Calculations on interstitial Na (Na_i) in triclinic Ge4Se3S (P-1, #2) (alloy with an ordered atomic arrangement) with r2SCAN+rVV10 (remark: this charge state isn't settled) yield a r_min(Na–S), charge state q = -1 of 2.64 Å.